We ran mBEEF on an O dopant on a F site (O<sub>F</sub>) in alpha-cristobalite-type beryllium fluoride (substitution level 1/16) (remark: doubtful: it includes the strain energy of another functional's geometry) and found that its ΔE<sub>sub</sub> is 3.57 eV. We ran rev-vdW-DF2 on a Cu dopant on a Ni site (Cu<sub>Ni</sub>) in BaNi<sub>2</sub>Al<sub>9</sub> (P6/mmm, No. 191) (substitution level 1/4) (remark: doubtful: it includes the strain energy of another functional's geometry) and found that its ΔE<sub>sub</sub> is 1.58 eV.